Simulation summary

Mn3CoSi (P213); r2SCAN meta-GGA (remark: doubtful); ΔHf -0.3 eV/atom
monoclinic CdAg4Ge2S7 (Cc); PBE0; theoretical widest gap in the density of states around EF 2.566 eV; theoretical HOMO-LUMO energy gap ΔEHL 2.566 eV
tetragonal FeMnYSi2 (I-4m2); r2SCAN meta-GGA; density of states N(E) averaged over approximately EF ± 0.2 eV 0.337 states/eV per atom; near-EF spin polarization 0.25 %; maximum local spin moment 2.828 Bohr magnetons
monoclinic Sn4Cu9AgPd2 (Pm), Zn substituting for Cu (Zn_Cu) (site 3 of 9), site fraction 1/18; HSE06 hybrid DFT; density of states N(E) averaged over approximately EF ± 0.4 eV 0.231 states/eV per atom
monoclinic Au3Na2KC6 (C2/m); HSE06 hybrid DFT; theoretical band gap 2.2 eV
CaMgAuIn (C2/m), (110) surface, 12.4 Å film; HSE12s+SOC; theoretical band gap 0.0 eV
tetragonal GaZn3Ca (100) (I4mm), film thickness 6.3 Å; r2SCAN+rVV10; WF 3.9 eV
rhombohedral SnZn3Y4 (10-10) (R-3m), film thickness 7.3 Å; HSE06 hybrid DFT (remark: doubtful: it includes the strain energy of another functional's geometry); specific surface energy 1.2 J/m²
Sn6SiO8 (F-43m), Bi substituting for Sn, 8.33% Bi; r2SCAN+rVV10 (remark: doubtful: the cells may be in different spin or electronic states, so their differences needn't come from the stated change); theoretical widest gap in the density of states around EF 0.545 eV; theoretical HOMO-LUMO energy gap ΔEHL 0.000 eV
orthorhombic Zn2AuTa (Cmmm); HSE06 hybrid DFT; density of states N(E) averaged over approximately EF ± 0.4 eV 0.304 states/eV per atom
orthorhombic GaZnNO (Pmc21), neutral Zn on the Ga site (Zn_Ga), 32-atom simulation cell, with respect to the elemental phases; DFT-LDA (remark: doubtful: it includes the strain energy of another functional's geometry); ΔEf 2.5 eV
tetragonal CaFAt (P4/nmm), sheet, 1-layer; r2SCAN+D3(BJ); cleavage energy Ecl 0.3 J/m²
rhombohedral Zn3V2O8 (zinc orthovanadate) (R-3m); r2SCAN meta-GGA; directionally averaged hole effective mass (harmonic mean) 1.370 m_0; G_Hill 53.22 GPa; Young's modulus (Voigt–Reuss–Hill average) 141.5 GPa; elastic constant C11 200.5 GPa; elastic constant C12 100.0 GPa; elastic constant C13 100.1 GPa
RbAg3Te2 (P-3m1), neutral Te-on-Ag antisite, 36-atom cell; RS-DDH; theoretical widest gap in the density of states around EF 1.797 eV; theoretical HOMO-LUMO energy gap ΔEHL 0.609 eV; net spin magnetic moment per cell 1 Bohr magnetons; maximum local spin moment 0.292 Bohr magnetons
Ni3B (I-42m); r2SCAN meta-GGA; density of states N(E) averaged over approximately EF ± 0.4 eV 0.796 states/eV per atom
monoclinic In3P2Sb (Cm), Cd substituting for In (Cd_In) (site 6 of 6), site fraction 1/18; DFT (PBEsol) (remark: doubtful); energy of substitution 0.4 eV
hexagonal AlGa2Zr6 (P-62m); PET-OMAD-S (machine-learned potential); elastic constant C44 47.35 GPa; VRH Poisson's ratio 0.349; longitudinal wave speed cL in a polycrystal 4.673 km s⁻¹; shear sound speed (polycrystalline) 2.251 km s⁻¹; elastic-constant Debye temperature TD 276.1 K
SrMgAg2Ga2 (P-3m1); r2SCAN meta-GGA; ΔHf -0.3 eV/atom
InCoSb (F-43m), neutral In vacancy, 24-atom cell, from the pure elements; DFT-LDA (remark: doubtful: it includes the strain energy of another functional's geometry); ΔEf 1.7 eV
rhombohedral Al4Ni2Co (0001) (R-3m), film thickness 12.9 Å; HISS; theoretical band gap 0.0 eV
cubic AuRuNb6 (Pm-3), Co substituting for Ru (Co_Ru), site fraction 1/4; r2SCAN meta-GGA; unit-cell parameter a 5.169 Å; mean distance between the dopant and its 12 nearest neighbours 2.857 Å; per-atom volume change ΔV/V0 -0.540 %
VRh (P4/mmm), Ag substituting for V, 1 in 16; DFT-LDA; density of states N(E) averaged over approximately EF ± 0.4 eV 1.112 states/eV per atom
orthorhombic CuCaO2 (001) (Cmcm), film thickness 3.8 Å; r2SCAN meta-GGA; mean nearest-neighbour (NN) spacing 1.941 Å; vertical distance between the film's topmost and bottommost nuclei 2.279 Å; minimum interatomic distance 1.817 Å
Y2Ir3Si5 (C2/c), Ga substituting for Si (site 3 of 3), 1 in 20; optPBE-vdW; density of states N(E) averaged over approximately EF ± 0.4 eV 0.372 states/eV per atom